Calculated properties

When AgRaBr$_3$ in C2/m is calculated with r2SCAN+rVV10, the formation energy is -1.62 eV per atom.